DFT results

BaSm5Al3Si9ON20 in P1, interstitial O | the study of a defect in HSE06 (with r²SCAN's lattice and size correction) (remark: 4f levels left out) | EA − E_VBM of the defect (HSE06) 1.19 eV | ionisation energy of the defect's deepest level with respect to the nearer band edge (HSE06) 1.19 eV
In2ZnAg2S5 in Cm, #8, Na_Zn | the study of a defect in HSE06 (in r²SCAN's lattice) | EA − E_VBM of the defect (HSE06) 0.36 eV | ionisation energy of the defect's deepest level with respect to the nearer band edge (HSE06) 0.36 eV
Ba2AsO3N in Pnma, #62, F_O | the study of a defect in HSE06 (with r²SCAN's lattice and size correction) | EA − E_VBM of the defect (HSE06) 2.15 eV | ionisation energy of the defect's deepest level with respect to the nearer band edge (HSE06) 2.15 eV | HSE06 depth of the F donor level below the CBM 2.33 eV
Hf4NdLa3O14 in R-3m, #166, Nb_Hf | the study of a defect in HSE06 (with r²SCAN's lattice and size correction) (remark: 4f levels left out) | EA − E_VBM of the defect (HSE06) 4.85 eV | ionisation energy of the defect's deepest level with respect to the nearer band edge (HSE06) 1.82 eV | HSE06 dopant donor ionization energy EC − ED 1.82 eV
ScLaSe3 in Pnma, #62, vanadium on the scandium site | the study of a defect in HSE06 (with r²SCAN's lattice and size correction) | EA − E_VBM of the defect (HSE06) 0.40 eV | ionisation energy of the defect's deepest level with respect to the nearer band edge (HSE06) 0.17 eV